First-principles data

Q: What does HSE06 give for an Ir<sub>Pt</sub> center (site 2 of 4) in CaY<sub>3</sub>Pt<sub>8</sub> in P3m1, #156 (sublattice concentration 1/24)?
A: The DOS near E<sub>F</sub> (about ±0.4 eV) is 0.465 states/eV per atom.

Task: estimate the PBEsol result for RhGaSb in F-43m, #216.
Answer: lowest zone-center optical phonon frequency (negative if imaginary) 144.0 cm-1

Task: estimate the r2SCAN result for a K substitutional on Rb in Rb₂LiCrBr₆ in #164 (substitution level 1/6).
Answer: total spin moment per cell 9 μB and highest spin moment of any atom 2.957 μB

Q: What does PBEsol give for Sr<sub>4</sub>Sb<sub>3</sub> in I-43d, #220?
A: The DOS near E<sub>F</sub> (about ±0.4 eV) is 0.732 states/eV per atom.

Task: estimate the LDA result for ordered SrS<sub>0.8</sub>Se<sub>0.2</sub> in C2/m, #12 (remark: doubtful).
Answer: electron effective mass m* 0.38 m0

Task: estimate the PBEsol+DMFT result for FeIrGa in P-62m, #189.
Answer: long-time d-shell moment in the paramagnet (maximum over sites) 2.464 μB and largest instantaneous d-electron local moment 2.722 μB

Task: estimate the PET-OMAD-S (machine-learned potential) result for Pb3Se2Te in P2/m.
Answer: ΔH<sub>f</sub> -0.5 eV/atom

Q: What does HSE06 give for a neutral Si vacancy (4-fold site) in HfGeSiN4 in Cm (28-atom cell)?
A: The calculated width of the largest electronic gap close to E<sub>F</sub> is 1.133 eV, the calculated energy gap between occupied and unoccupied states is 0.000 eV, the total spin moment per cell is 2 μB and the highest spin moment of any atom is 0.574 μB.